Compound & Symmetry & Case & Method & Result \\
\hline
KLiTa2O6 & R3 & at 1.5 GPa & DFT (PBE) & avg. NN distance r$_{NN}$ 2.013 Å \\
PdSe & P6$_{3}$/mmc & +2% strain along the [0001] axis, no transverse cell relaxation & DFT (r2SCAN) & avg. NN distance r$_{NN}$ 2.661 Å; shortest Pd–X distance (X in the first shell) 2.661 Å; longest center-to-vertex distance in the Pd coordination polyhedron 2.954 Å \\